Simulation summary

Task: estimate the DFT-HSE06 result for ScInN2 [C2/m] (+2.4% uniaxial strain along [001], other dimensions held).
Answer: calculated E_gap 2.45 eV

Task: estimate the DFT-PBEsol result for ZnSnSe [#156] (in the unit cell of HgSnSe) (remark: without LO-TO splitting).
Answer: highest optical phonon frequency at Γ 113 cm⁻¹

Q: What does DFT-HSE06 give for Be2SrAs2 [P-3m1]?
A: The calculated minimum vertical band gap is 1.700 eV and the hole conductivity effective mass (directional harmonic mean) is 0.232 m_0.

Task: estimate the MACE-MPA-0 (machine-learned potential) result for Mg₃Zn₄O₇ [#160] (under biaxial strain of +3% in the (0001) plane).
Answer: average volume per atom 12.8 A^3/atom

Task: estimate the DFT-r2SCAN result for YScIn₂N₄ [#99].
Answer: cell length a 3.339 Å, c 9.279 Å, mass density 6.733 g cm⁻³, ⟨d_NN⟩ 2.271 Å, shortest N–X distance (X in the first shell) 2.241 Å and first-shell N bond distance (max.) 2.485 Å

Q: What does rev-vdW-DF2 give for LiTlS [#129]?
A: The arithmetic mean of the Voigt and Reuss shear moduli is 10.47 GPa, the VRH Young's modulus is 27.77 GPa, the C11 is 59.41 GPa, the C12 is 10.46 GPa and the C13 is 20.75 GPa.

Q: What does SCAN+rVV10 give for WMo₃Se₇Te [#156] (at 4.5 GPa)?
A: The average volume per atom is 19.5 A^3/atom.

Task: estimate the SevenNet-l3i5+D3(BJ) (machine-learned potential) result for Ruddlesden-Popper Ba2ZrO4 [I4/mmm] (-4.5% biaxial strain in the (001) plane, other dimensions held).
Answer: strain-induced change in total energy 69.52 meV per atom and mean in-plane stress σ_∥ (positive = tensile) -16.52 GPa

Task: estimate the sX-LDA result for In₂AlGaSe₄ [#5] (in the unit cell of In₂AlGaS₄).
Answer: calculated minimum vertical band gap 1.299 eV

Task: estimate the PET-MAD-S 1.6 (machine-learned potential) result for YSi2 [P6/mmm] (+1.6% uniaxial strain along [0001], other dimensions held).
Answer: strain-induced change in total energy 2.186 meV per atom and axial stress under uniaxial loading (tensile positive) 2.249 GPa

Task: estimate the r2SCANh result for vacancy-ordered double perovskite Cs2HfBr6 [Fm-3m] (started as I4/m).
Answer: calculated minimum vertical band gap 4.378 eV

Q: What does DFT-PBEsol give for InAl₃P₂Sb₂ [#8]?
A: The softest optical mode frequency at q = 0 (negative if unstable) is 49.29 cm⁻¹.